V_N near the SiO2/GaN(1-100) interface, in the GaN, 0.5 Å away from interface 1, site bonded to 3 gallium and 1 silicon atoms by r2SCAN (remark: one site in one model; a metastable level in HSE06; includes a wider rearrangement of the stack; the same calculation in HSE06 missed its lab check) => defect transition level (+2/+1) above E_V of GaN 0.82 eV